CH3I adspecies on the Al termination of Al3Ti(110) by rev-vdW-DF2 (remark: this method missed its lab check on binding energies) => ΔG_ads (harmonic approximation, 200 °C, 10 Pa) 0.65 eV, ΔG_ads (harmonic approximation, 300 °C, 10 Pa) 0.86 eV, ΔG_ads (harmonic approximation, 400 °C, 10 Pa) 1.07 eV
amorphous In-Ga-Zn oxide (In:Ga:Zn = 3:2:1), Ga atom (bonded to 4 O; 2.98 Å from the defect) at interstitial H (charge -1; as a hydroxyl; nearest metals Zn at 2.5 Å, Ga at 2.5 Å, In at 2.7 Å, In at 2.8 Å and Ga at 3.0 Å) by HSE06 on r2SCAN geometries (remark: such values missed their lab check; a learned potential made the glass; metals trap two of the electrons, and in HSE06 such forms are almost never as stable as charge +1) => C_Q (e²qQ/h) of ⁷¹Ga -15.2 MHz
polar orthorhombic (Pca21) ZrO2 with Mg on 3.12% of the cation sites and compensating vacancies on 1.56% of the O sites, (111) film at -1% biaxial strain, one quasi-random Zr31MgO63 cell, uniform polarization reversal with the polar and spacer layers swapping roles by r2SCAN+rVV10 (remark: this method missed its lab check; real films switch at far lower fields) => intrinsic coercive field from max. dE/dP along the path, forward switching 8.7 MV/cm, homogeneous-switching coercive field from the path's steepest slope, backward 6.1 MV/cm
P21/c monoclinic phase of Hf0.75Zr0.25O2 with La dopants at 12.5% of cation sites and charge-neutralizing O vacancies at 3.12% of sites, stress-free, one quasi-random Hf21Zr7La4O62 cell by r²SCAN (remark: not checked against measurements) => calculated E_gap (counting any defect levels) 4.1 eV
low-density amorphous InGaZnO4 (5.24 g/cm³), O atom (bonded to 1 In, 1 Ga and 1 Zn; 3.40 Å from the defect) at an O vacancy (charge 0; the missing O was bonded to 2 Ga and 1 Zn; nearest metals Ga at 1.5 Å, Ga at 1.6 Å, Zn at 1.9 Å, Zn at 3.1 Å and Ga at 3.7 Å) by HSE06 on r2SCAN geometries (remark: such values missed their lab check; a learned potential made the glass) => C_Q(¹⁷O) 5.39 MHz
B2H6 on the bare (101) surface of anatase TiO2, coverage 0.86 per nm², intact by RPBE-D3//r2SCAN+rVV10 (remark: not checked against measurements) => electronic adsorption energy ΔE_ads, exothermic negative -0.41 eV
clean TiC(100) surface, recoil ejection of C from the surface, kick along the outward normal to the C atom, which has 5 C-Ti bonds to the surface and is outermost, 0.75 nm² cell at 0 K by r2SCAN molecular dynamics (remark: not checked against measurements; from the kinematics of one elastic head-on hit from behind, so not a sputtering threshold) => minimum He ion energy needed to transfer the threshold recoil energy 12.4 eV, minimum Ne ion energy needed to transfer the threshold recoil energy 9.97 eV, minimum Ar ion energy needed to transfer the threshold recoil energy 13.1 eV, minimum Kr ion energy needed to transfer the threshold recoil energy 21.3 eV, minimum Xe ion energy needed to transfer the threshold recoil energy 30.4 eV, threshold incident electron energy E_th for knock-on ejection 48.8 keV
MoO2(CH3)Cl adsorbed on Mo(111) by rev-vdW-DF2 (remark: this method missed its lab check; some starts fell apart, so it may be short-lived) => formation energy (reference states: Mo(s), CH4(g), HCl(g), H2O(g), H2(g)) -4.84 eV
dissociation of adsorbed CH2 into CH* and H* on Si-terminated C54 TiSi2(111) by rev-vdW-DF2 (remark: this method missed its lab check) => activation energy (E_a) relative to the adsorbed reactant state 0.64 eV
amorphous In-Ga-Zn-O (In:Ga:Zn = 1:1:4), O atom (bonded to 1 Ga and 3 Zn; 3.73 Å from the defect) at interstitial H (charge +1; as a hydroxyl; nearest metals In at 2.5 Å, Zn at 2.5 Å, Zn at 2.5 Å, Zn at 2.7 Å and In at 2.8 Å) by LAK on r2SCAN geometries (remark: such values missed their lab check; a learned potential made the glass; includes a lasting rearrangement of the glass) => C_Q(¹⁷O) -2.42 MHz
V_Cu at the fcc Cu(311) surface, ideal cut by r2SCAN + transition-state theory with r2SCAN vibrations (remark: this method missed its lab check on pure metals' adatoms) => log10 of the defect diffusion coefficient along [0-11] in cm²/s at 300 °C -7.2, log10 of the surface mass-transport diffusivity δD (cm³/s) at 100 °C along [0-11] -21.8, log10 of the surface mass-transport diffusivity δD (cm³/s) at 300 °C along [0-11] -17.7, log10 of the surface mass-transport diffusivity δD (cm³/s) at 400 °C along [0-11] -16.5
Ni occupying Al sites at a symmetric tilt boundary in CsCl-type NiAl (Σ = 5, boundary plane (310), tilt axis [001]), 3.86 solute atoms per nm² by r2SCAN + Landauer transport (remark: this method missed its lab check on pure metals' clean boundaries; may not be converged) => excess specific resistance relative to the clean boundary 0.022 fΩ m², resistance-area product 0.597 fΩ m², mean reflection coefficient for electrons 37.4 %, Landauer G/A 0.6265 ×10¹⁵ S/m²